Calculated properties

1. fluorinated bixbyite In2O3(111) at 10.1 F/nm², etch step *InF3 + *O + HF(g) + H2O(g) → *InF3-F + *O-H + H2O(g) (HF splitting its H-F bond over InF3 and O, with H2O as the proton's relay), at a site with one In that starts bonded to O at 2.09, O at 2.17, O at 2.29, F at 2.11, F at 2.16 and F at 2.24 Å, 1.78 nm² cell: r2SCAN+rVV10 (remark: not checked against measurements; a surface atom is also pulled from its site; the surface has many forms, and lower ones may exist) overall reaction energy (isolated reactants to isolated products) -0.32 eV, reaction energy from separated reactants to adsorbed products -1.41 eV, desorption energy of the gas-phase product 1.09 eV
2. CCHCHCHCCHCHC* dissociation into CHCHCHC* and CCHCHC* on O-precovered Rh(111) (6.0 O/nm²), slab area 1.01 × 10⁻¹⁴ cm² per cell: rev-vdW-DF2 (remark: not checked against measurements; the layer rearranges into a higher form than its reference, and a lower one may exist) reaction energy with each species adsorbed separately 0.41 eV